Within HSE06, barium vanadium cobalt phosphide (BaVCoP2) (space group I-4m2) (remark: doubtful) is found to have a magnetic moment per atom of 0.00 Bohr magnetons per atom.